Computed values

SnTiTa2S8 (P-1, #2) | rVV10 | bulk modulus B_0 37 GPa
PtSnTiS6 (R3, #146), biaxially strained by +2.4% in the (0001) plane | r2SCAN+D3(BJ) (remark: doubtful: the cells may differ in a second way, such as a distortion that only some of them made, so their differences needn't come from the stated change) | longest S–neighbour distance in the first coordination sphere 2.604 Å
AlGa2P2As (I-4m2, #119), at p = 4 GPa | B3PW91 | calculated E_g (direct) 2.741 eV
Na2CsH3 (Immm, #71) | r²SCAN (remark: without LO-TO splitting) | highest phonon wavenumber at q = 0 (without LO–TO splitting) 895 1/cm
AuCaBaAs (F-43m, #216) | WC | elastic stiffness c44 12.13 GPa | ν_H 0.327 | longitudinal sound velocity v_l (polycrystalline) 3.258 km s⁻¹ | transverse sound velocity v_t of the polycrystalline aggregate 1.653 km s⁻¹ | Debye temperature derived from elastic moduli 183.9 K
GaB3As3Sb (P3m1) | r²SCAN (remark: without LO-TO splitting) | highest phonon wavenumber at q = 0 (without LO–TO splitting) 663 1/cm
Al3Ni2Rh (P4/mmm, #123) | rSCAN | DOS near E_F (about ±0.2 eV) 0.373 states/eV per atom
ReV2 (P-3m1, #164) | PBEsol | Debye temperature derived from elastic moduli 429.1 K
Hf2WIn (P4/mmm) | PET-OMat-S (machine-learned potential) | elastic stiffness c44 78.10 GPa | ν_H 0.300 | longitudinal sound velocity v_l (polycrystalline) 3.814 km s⁻¹ | transverse sound velocity v_t of the polycrystalline aggregate 2.039 km s⁻¹ | Debye temperature derived from elastic moduli 248.6 K
Ga3In2As2Sb3 (R3m, #160), biaxially strained by -0.5% in the (10-10) plane | PET-OMAD-S (machine-learned potential) (remark: without LO-TO splitting) | highest phonon wavenumber at q = 0 (without LO–TO splitting) 244 1/cm
Cu5S2SeTe2 (R3m, #160) | PET-OMat-S (machine-learned potential) (remark: without LO-TO splitting) | highest phonon wavenumber at q = 0 (without LO–TO splitting) 325 1/cm
Zn5HgS3Se3 (P3m1, #156) | PBEsol | Debye temperature derived from elastic moduli 267.0 K